Calculated properties

Sn2O(CN2) (space group Pccn), Sb on Sn's site / r²SCAN with HSE06 band edges (remark: further charges may be stable) / (1+/3-) defect level above the top of the valence band 1.43 eV / (1+/3-) defect level below the bottom of the conduction band 0.56 eV